Formula  Symmetry  Case  Functional  Remark  Result
LaAuGe  P6₃mc  -  r²SCAN  doubtful  DOS within ~0.2 eV of EF 0.197 states/eV per atom
Pb₃Ge₅  P3m1  -  r²SCAN  -  calculated energy gap 0.0 eV
ZrNb₃Si₄  Pm  -  PET-MAD-S 1.6 (machine-learned potential)  -  Voigt–Reuss–Hill shear modulus 107.5 GPa; polycrystalline Young's modulus (Hill) 267.9 GPa
Bi2Te3  -  sheet, +2.25% biaxial strain in its plane  HSE06+D4  -  calculated energy gap 1.2 eV